The band of the antisymmetric N-C stretch of CH3 bonded to N (mixed with the rock of CH3 bonded to N; the higher in wavenumber of 2 such; one mode per cell) at the reacting site before the step O-Hf(C5H5)(NMe2)2* → O-HfH(C5H5)(NMe2)* + MeN=CH2 (earlier: HfCp(NMe2)3 binds at O-H and loses NMe2 as HNMe2) on α-cristobalite SiO₂(101) surface with 4.9 single silanol groups per nm² (1.6 nm² cell) was studied in GGA-PBEsol (remark: not checked against measurements; rough, from few k-points), where its in-plane infrared intensity I_x + I_y per cell equals 13 km/mol.
Within GGA-PBEsol, the band of the antisymmetric N-H stretch of weakly hydrogen-bonded NH2 bonded to Si (5 modes per cell) at the reacting site before the step N-H* + Hf(NEtMe)4 → N-Hf(NEtMe)3* + HNEtMe on β-Si₃N₄(0001) with surface densities of 6.0 nm⁻² for NH₂ and 6.0 nm⁻² for NH (1.5 nm² cell) (remark: not checked against measurements) is found to have an IR band intensity per simulation cell (electric field along the surface normal) of 38 km/mol.
Within rev-vdW-DF2, the band of the antisymmetric deformation of SiH3 bonded to Ge (mixed with the antisymmetric deformation of SiH3 bonded to Si; 2 modes per cell) at the reacting site after the step Si2H6(g) → SiH3* + SiH3* (at neighbouring atoms of two dimers in one row (bare Si and bare Ge)) on otherwise H-covered Si(001)-2×1 (2.4 nm² cell) (remark: not checked against measurements; the product may have lower forms) is found to have an IR band intensity per simulation cell (electric field along the surface normal) of 1.8 km/mol.
Within rev-vdW-DF2, the band of the symmetric C-H stretch of CH3 bonded to Si (3 modes per cell) at the reacting site after the step O-H* + SiMe3Cl → O-SiMe3* + HCl on hydroxylated α-Al2O3(0001), with 15.3 bridging OH per nm² (1.4 nm² cell) (remark: not checked against measurements; the product may have lower forms) is found to have an IR band intensity per simulation cell (electric field along the surface normal) of 8.7 km/mol.
Within GGA-PBEsol, the band of the O-H stretch of OH bonded to Hf (one mode per cell) at the reacting site before the step O-H* + HfBr4 → O-HfBr3* + HBr on hydroxylated monoclinic HfO2(-111), with 2.3 terminal OH and 2.3 bridging OH per nm² (1.3 nm² cell) (remark: not checked against measurements) is found to have an IR band intensity per simulation cell (electric field along the surface normal) of 11 km/mol.
Within rev-vdW-DF2, the band of the wag of OH2 bonded to Al (the higher in wavenumber of 2 such; 2 modes per cell) on AlN(0001) with three OH and one H₂O per four surface Al atoms (one adsorbate on each) (1.0 nm² cell) (remark: not checked against measurements; the slab has an unscreened polarization field) is found to have an IR band intensity per simulation cell (electric field along the surface normal) of 240 km/mol.
Within GGA-PBEsol, the band of the Ge-O stretch of O bonded to Ge and Mo (mixed with the skeletal bend at Mo bonded to Cl and three O; one mode per cell) at the reacting site after the step O-H* + MoO2Cl2 → O-MoO2Cl* + HCl on (2×1)-reconstructed Ge(100) surface with each dimer capped by one OH and one H and all OH on the same side of the row (1.3 nm² cell) (remark: not checked against measurements; the product may have lower forms; rough, from few k-points) is found to have an in-plane infrared intensity I_x + I_y per cell of 6.2 km/mol.